[LAK + Landauer transport] phosphorus-containing Σ = 5 (001) twist boundary in face-centred cubic Ir, taking the place of iridium atoms, 1.35 solute atoms per square nanometre (remark: the same calculation in r2SCAN missed its lab check on pure metals' clean boundaries; may not be converged): change in specific resistance relative to the clean grain boundary = 0.085 fΩ m², resistance–area product (RA) = 0.708 fΩ m², average electron reflection coefficient = 58.5 %, area-normalized Landauer conductance = 0.8265 ×10¹⁵ S/m²
[HSE06 on r2SCAN geometries] a-In–Ga–Zn–O with cation ratio In:Ga:Zn = 1:2:1, O atom (bonded to 2 In, 1 Ga and 1 Zn; 3.56 Å from the defect) at interstitial H (charge -1; as a hydroxyl; nearest metals Ga at 2.3 Å, In at 2.4 Å, Ga at 2.6 Å, Zn at 2.6 Å and In at 2.6 Å) (remark: such values missed their lab check; a learned potential made the glass; metals trap two of the electrons, and in HSE06 such forms are almost never as stable as charge +1; includes a lasting rearrangement of the glass): C_Q (e²qQ/h) of ¹⁷O = -1.55 MHz